Calculated properties

rhombohedral double perovskite Ba<sub>2</sub>BiTaO<sub>6</sub> | PBEsol | density: 8.082 g/cm³ | average nearest-neighbor distance: 2.171 Å | a-axis length: 6.084 Å | length of lattice vector c: 14.62 Å | minimum pair distance r<sub>min</sub> around Bi sites: 2.336 Å
Rh<sub>4</sub>NiAgAl<sub>6</sub> in #12 | r²SCAN | density: 7.606 g/cm³ | average nearest-neighbor distance: 2.570 Å | a-axis length: 8.543 Å | unit-cell edge length b: 5.910 Å | length of lattice vector c: 6.892 Å | β (conventional cell): 111.8 °
GaY3N4 in C2/m | r²SCAN | density: 6.021 g/cm³ | average nearest-neighbor distance: 2.311 Å | a-axis length: 11.07 Å | unit-cell edge length b: 3.342 Å | length of lattice vector c: 5.908 Å | β (conventional cell): 97.89 °
Sc2InGaO6 in R3, R3 order with 67% unlike pairs | r²SCAN | density: 5.017 g/cm³ | average nearest-neighbor distance: 2.025 Å | a-axis length: 5.306 Å | length of lattice vector c: 30.17 Å
Cd<sub>2</sub>Be<sub>3</sub>S<sub>5</sub> in #119 | HSE06 | density: 3.758 g/cm³ | average nearest-neighbor distance: 2.217 Å | a-axis length: 3.644 Å | length of lattice vector c: 27.43 Å | avg. NN distance at the S site (4 neighbors): 2.292 Å
CsPbH in #11 | PBEsol | density: 5.520 g/cm³ | average nearest-neighbor distance: 2.242 Å | a-axis length: 5.779 Å | unit-cell edge length b: 4.903 Å | length of lattice vector c: 7.762 Å | β (conventional cell): 111.0 °
FeCo<sub>3</sub> in #139 | r²SCAN | density: 8.739 g/cm³ | average nearest-neighbor distance: 2.496 Å | a-axis length: 3.548 Å | length of lattice vector c: 7.024 Å | avg. NN distance at the Co site (12 neighbors): 2.500 Å
In<sub>5</sub>AlSb<sub>6</sub> in #21 | r²SCAN | density: 5.394 g/cm³ | average nearest-neighbor distance: 2.775 Å | a-axis length: 6.490 Å | unit-cell edge length b: 19.46 Å | length of lattice vector c: 6.491 Å | avg. NN distance at the Al site (4 neighbors): 2.697 Å
Ga3S4 in C2/m | r²SCAN | density: 4.300 g/cm³ | average nearest-neighbor distance: 2.400 Å | a-axis length: 12.93 Å | unit-cell edge length b: 3.576 Å | length of lattice vector c: 6.106 Å | avg. NN distance at the Ga site (6 neighbors): 2.525 Å
Ta<sub>7</sub>Co in #200 | r²SCAN | density: 15.88 g/cm³ | average nearest-neighbor distance: 2.638 Å | a-axis length: 5.176 Å | avg. NN distance at the Co site (12 neighbors): 2.885 Å
HfW<sub>2</sub>Se<sub>4</sub>Te<sub>2</sub> in #156 | r2SCAN+rVV10 | density: 8.796 g/cm³ | average nearest-neighbor distance: 2.664 Å | a-axis length: 3.363 Å | length of lattice vector c: 21.54 Å | avg. NN distance at the Hf site (6 neighbors): 2.906 Å
Co4PtCu4 in I4/mmm | PBEsol | density: 11.06 g/cm³ | average nearest-neighbor distance: 2.423 Å | a-axis length: 7.614 Å | length of lattice vector c: 3.546 Å | avg. NN distance at the Cu site (12 neighbors): 2.544 Å